Computed values

## Cu12Ti5O16 (I23)
r2SCAN meta-GGA results
density: 3.51 g/cm^3
energy relative to competing phases: 194 meV/atom
energy of cohesion: 5.10 eV per atom

## YZr2Pt2AuSb4 (Cc)
r2SCAN meta-GGA results
density: 10.11 g/cm^3
energy relative to competing phases: 84 meV/atom
energy of cohesion: 4.92 eV per atom

## LiNiAsO4 (P2/c)
r2SCAN+U results
density: 5.10 g/cm^3
energy relative to competing phases: 152 meV/atom

## full-Heusler Fe2TiSb
r2SCAN meta-GGA results
density: 8.38 g/cm^3
energy relative to competing phases: 137 meV/atom
energy of cohesion: 4.29 eV per atom
density of states at the Fermi level: 0.29 per eV per atom

## Ti7N6 (R-3)
r2SCAN meta-GGA results
density: 5.26 g/cm^3
energy relative to competing phases: 3 meV/atom
energy of cohesion: 6.60 eV per atom
density of states at the Fermi level: 0.36 per eV per atom

## Ti3Nb3W2O16 (C2)
optB86b-vdW results
density: 6.44 g/cm^3
density of states at the Fermi level: 0.64 per eV per atom

## ScTiAl6 (Fm-3m)
r2SCAN meta-GGA results
density: 3.26 g/cm^3
energy relative to competing phases: 25 meV/atom
energy of cohesion: 4.22 eV per atom
density of states at the Fermi level: 0.33 per eV per atom

## Zr3B4C (R-3m)
GGA-PBEsol results
density: 6.35 g/cm^3
energy relative to competing phases: 21 meV/atom
density of states at the Fermi level: 0.11 per eV per atom

## HfTiC2 (R-3m)
r2SCAN meta-GGA results
density: 9.17 g/cm^3
energy relative to competing phases: 47 meV/atom
energy of cohesion: 7.55 eV per atom
density of states at the Fermi level: 0.12 per eV per atom

## KBaInTe2 (R3m)
r2SCAN meta-GGA results
density: 4.25 g/cm^3
energy relative to competing phases: 131 meV/atom
energy of cohesion: 3.20 eV per atom

## Co (Fm-3m)
r2SCAN meta-GGA results
density: 9.03 g/cm^3
energy relative to competing phases: 6 meV/atom
energy of cohesion: 4.73 eV per atom
density of states at the Fermi level: 0.62 per eV per atom
experiment: density = 8.8 g/cm³ (fcc, 298 K), cohesive energy = 440 kJ/mol (fcc, heat of atomization at 298 K)

## rock-salt CdS (Fm-3m)
r2SCAN+rVV10 results
density: 6.00 g/cm^3
energy of cohesion: 2.95 eV per atom
experiment: CdS (P63mc): density = 4.87 g/cm³, cohesive energy = 128 kcal/mol

## NaNbN2 (R-3m), spin polarization neglected
r2SCAN meta-GGA results
density: 4.98 g/cm^3

## hexagonal close-packed Zr
r2SCAN meta-GGA results
density: 6.45 g/cm^3
energy relative to competing phases: 12 meV/atom
energy of cohesion: 5.68 eV per atom
density of states at the Fermi level: 0.76 per eV per atom
experiment: density = 6.51 g/cm³ (hexagonal, 298 K), cohesive energy = 609 kJ/mol (atomisation enthalpy)

## La4O4(O2)3 (C2/m), spin polarization neglected
r2SCAN+rVV10 results
density: 5.74 g/cm^3
energy of cohesion: 5.91 eV per atom

## ordered Zr0.5Ti0.5S3 (Pm)
vdW-DF-cx results
density: 3.57 g/cm^3
energy relative to competing phases: 16 meV/atom